r2SCAN+rVV10 run on Ba6BiAs2P (space group P21/c) finished: hull distance = 106 meV per atom, crystal binding energy relative to isolated atoms = 3.74 eV/atom, D_calc = 4.70 g/cc, energy of formation including the spin-orbit interaction = -1.184 eV/atom